DFT results

formula & space group & case & functional & result \\
\hline
Mg2Mo4NiRh5 & I4/mmm & - & MACE-MPA-0 (machine-learned potential) & bulk modulus 160 GPa \\
Mg4GaSn & P4/mmm & (101) surface, 3.8 Å film & r²SCAN & calculated band gap 0.00 eV \\
RbAuC$_{2}$ & P4/mmm, tetragonal & $\mathrm{Ba_{Rb}}$ defect, 1 in 8 & optB88-vdW & calculated widest gap near the Fermi level 1.809 eV; calculated gap between filled and empty levels 0.000 eV \\
layered lithium niobite & - & - & TASK & calculated widest gap near the Fermi level 1.987 eV; calculated gap between filled and empty levels 1.987 eV \\